[LAK on r²SCAN geometries] amorphous-phase Ga2O3, Ga atom (bonded to 6 O; 3.31 Å from the defect) at an O vacancy with one H 2.5 Å away (charge -1; as H on metal; the missing O was bonded to 3 Ga; the metals nearest to the vacant site are Ga at 1.1 Å, Ga at 1.6 Å, Ga at 2.5 Å, Ga at 3.1 Å and Ga at 3.4 Å) (remark: such values missed their lab check; a learned potential made the glass; metals trap two of the electrons): ⁷¹Ga C_Q = 8.5 MHz
[HSE06 on r²SCAN geometries] amorphous gallium-zinc oxide (5:1 Ga:Zn), Ga atom (bonded to 5 O; 2.29 Å from the defect) at interstitial H (charge -1; as a hydroxyl; nearest metals Ga at 2.3 Å, Ga at 2.6 Å, Ga at 2.7 Å, Zn at 3.0 Å and Ga at 3.2 Å) (remark: such values missed their lab check; a learned potential made the glass; metals trap two of the electrons; includes a lasting rearrangement of the glass): ⁷¹Ga C_Q = 10.3 MHz
[LAK on r²SCAN geometries] amorphous Ga-Zn oxide (Ga:Zn = 2:1), Ga atom (bonded to 4 O at 1.80 to 1.88 Å), defect-free, quenched sample 5 (remark: such values missed their lab check; a learned potential made the glass): ⁷¹Ga C_Q = -16.9 MHz
[LAK on r²SCAN geometries] amorphous indium-gallium oxide (1:2 In:Ga), Ga atom (bonded to 4 O; 2.69 Å from the defect) at interstitial H (charge -1; as H on metal; nearest metals Ga at 1.6 Å, In at 2.5 Å, Ga at 2.7 Å, Ga at 2.8 Å and In at 3.5 Å) (remark: such values missed their lab check; a learned potential made the glass; usually not the lowest form at this charge; includes a lasting rearrangement of the glass): ⁷¹Ga C_Q = 27.5 MHz
[HSE06 on r²SCAN geometries] amorphous In-Ga oxide (In:Ga = 1:5), Ga atom (bonded to 4 O; 1.88 Å from the defect) at an O vacancy (charge +2; the missing O was bonded to 1 In and 2 Ga; nearest metals Ga at 1.9 Å, In at 2.2 Å, Ga at 2.3 Å, Ga at 3.2 Å and Ga at 3.3 Å) (remark: such values missed their lab check; a learned potential made the glass): ⁷¹Ga C_Q = 33.6 MHz